First-principles data

PBEsol gives Ti5TaAlSnO in Pmn21 a bulk modulus of 150 GPa.
r2SCAN+rVV10 predicts that KYO2 in R-3m has a bulk modulus of 92 GPa.
r2SCAN+rVV10 predicts that (H3O)CdCl2F in P-3m1 has a bulk modulus of 24 GPa.
r2SCAN+U predicts that KLiCa2Mg2Mn2V2(PO4)6 in P1 has a bulk modulus of 100 GPa.
r²SCAN gives La6Nb5SiO24 in P-1 a bulk modulus of 115 GPa.
PBEsol predicts that La47RuAl16 in I4/mmm has a bulk modulus of 43 GPa.
r²SCAN gives Hg5Cd5Te2S8 in P21 a bulk modulus of 54 GPa.
r²SCAN predicts that AuInO2 in R-3m has a bulk modulus of 140 GPa.